silicon (111) with a full monolayer of OH, one on each top-layer atom, etch step (*Si)3Si(OH) + H2O(g) → (*Si)2Si(OH)2 + *SiH (H2O breaking the Si-Si back bond), computational cell spanning 1.15 nm² in the surface plane by r²SCAN+rVV10 -> zero-point energy correction to the barrier relative to the adsorbed reactant -0.15 eV, zero-point energy difference, transition state minus isolated reactants -0.01 eV, ΔZPE for reactant adsorption 0.14 eV, ΔZPE_rxn (separated reactants → product) 0.04 eV
amorphous SiO2 with an areal OH density of 4.1 groups/nm², reaction O-H* + O-Ni(C5H5)* → (O)2Ni* + CpH (later ligand exchange; following O-H* + NiCp2 → O-Ni(C5H5)* + CpH; the grafted Ni is bonded to one O and one OH of the surface), cell cross-section 1.45 nm² parallel to the surface by r²SCAN+rVV10 (remark: one patch of a glass that a learned potential made) -> zero-point vibrational energy correction to the barrier height -0.13 eV, ZPE correction to the reaction energy, with separated products as the final state -0.05 eV
Ge(111) with a monolayer of H (one on each outermost Ge atom), etch step (*Ge)GeHCl2 → *GeH + GeCl2(g) (GeCl2 leaving), computational cell spanning 1.25 nm² in the surface plane by r²SCAN+rVV10 -> ΔZPE‡ -0.06 eV, ZPE correction to the reaction energy, separated products -0.05 eV
amorphous Si3N4 with 4.3 NH2 and 4.3 NH per nm², etch step (*N)3Si(NH2) + HF(g) + NH3(g) → (*N)2SiF(NH2) + *NH + NH3(g) (HF breaking the Si-N back bond, with NH3 as the proton's relay), at the Si that starts bonded to N at 1.72, N at 1.75, N at 1.77 and N at 1.77 Å, whose 1.77 Å bond breaks, 1.16 nm² cell by r²SCAN+rVV10 (remark: one patch of a glass that a learned potential made; one site of one small amorphous model; the surface is metastable, as it has a lower form) -> zero-point energy correction to the barrier relative to the adsorbed reactant -0.10 eV, ΔZPE for co-adsorption of both molecules prior to reaction 0.23 eV
hydroxylated wurtzite ZnO(0001) surface with a bridging OH density of 5.6 nm⁻², reaction OH* + EtOH → OEt* + H2O (surface group's replacement), cell cross-section 1.08 nm² parallel to the surface by r²SCAN+rVV10 (remark: the polar slab has an unscreened field; the saddle covers only a later part of the step) -> zero-point vibrational correction to Ea, from the start of the path -0.02 eV, zero-point vibrational contribution to the energy of the activated complex, relative to the separated reactants 0.03 eV
otherwise H-covered InN(0001), reaction GaCl(g) + NH2* → NH(GaHCl)* (insertion in a surface bond) at a surface In atom, H on three top atoms in four, a neighbouring In bears H, 1.30 nm² cell by r²SCAN+rVV10 (remark: other bonds change too; the surface rearranged as it relaxed) -> zero-point vibrational correction to Ea, from the start of the path -0.18 eV, zero-point vibrational contribution to the energy of the activated complex, relative to the separated reactants -0.16 eV, change in zero-point energy from the separated reactants to the product -0.10 eV
slab of Si0.5Ge0.5(100) with OH and H bonded to the Si and Ge atoms of each dimer, respectively, on alternating sides of the row, etch step (*Ge)2(*GeH)Si(OH) + HF(g) + H2O(g) → (*Ge)2SiF(OH) + *GeH2 + H2O(g) (HF breaking the Si-Ge dimer bond, with H2O as the proton's relay), at the Si atom initially bonded to one O (1.66 Å) and three Ge (2.39, 2.39, 2.46 Å), 2.46 Å bond cleaved, 1.22 nm² surface cell by r²SCAN+rVV10 (remark: one random arrangement of the alloy) -> zero-point energy correction to the barrier relative to the adsorbed reactant 0.02 eV, zero-point energy difference, transition state minus isolated reactants 0.19 eV, ΔZPE for co-adsorption of both molecules prior to reaction 0.17 eV, ZPVE term in ΔEr (sep. reactants → sep. products) 0.02 eV
bare (110) facet of RuO2, etch step *OH + *OH → *O + H2O(g) (H2O forming from OH and a neighbouring OH; once the site has reacted with 2 HCl), simulation cell with a 1.18 nm² cross-section parallel to the surface by r²SCAN+rVV10 (remark: r2SCAN+rVV10's magnetism here may be an artefact; the initial surface may have a lower form) -> ΔE_ZPE for the activation barrier -0.16 eV, ZPE correction to ΔEr to the separated products -0.16 eV